Computed values

MACE-MPA-0 (machine-learned potential) gives Al<sub>4</sub>NiPtRh<sub>2</sub> (No. 166) a formation energy of -0.92 eV per atom.

PET-MAD-S 1.6 (machine-learned potential) predicts that CaCu2Zn2 (I4/mmm) (remark: without LO-TO splitting) has a highest zone-center phonon frequency of 219 cm⁻¹.

HSEsol gives InLaLi<sub>2</sub>O<sub>4</sub> (No. 121) a calculated smallest direct gap of 4.774 eV, a hole mass (harmonic mean over directions) of 2.739 m_e, a shear modulus (Hill average) of 37.69 GPa, a Young's modulus (Hill average) of 100.7 GPa, an elastic constant C11 of 246.1 GPa and an elastic constant C12 of 74.01 GPa.

PBEsol predicts that Zn<sub>5</sub>MgSSe<sub>5</sub> (No. 8) has a volume of 21.4 Å³ per atom.

BLYP gives VZnAgS<sub>4</sub> (No. 82) (remark: doubtful: it includes the strain energy of another functional's geometry) a formation energy of -0.60 eV per atom.

HSE06 predicts that Mo2Ru3Ag3 (Amm2) (remark: doubtful: it includes the strain energy of another functional's geometry) has a formation energy of 0.47 eV per atom.

r2SCAN gives Pt<sub>3</sub>LaP (No. 99) a volume of 18.4 Å³ per atom.

SevenNet-l3i5 (machine-learned potential) predicts that LaHg3Al (I4mm) (remark: without LO-TO splitting) has a highest zone-center phonon frequency of 269 cm⁻¹.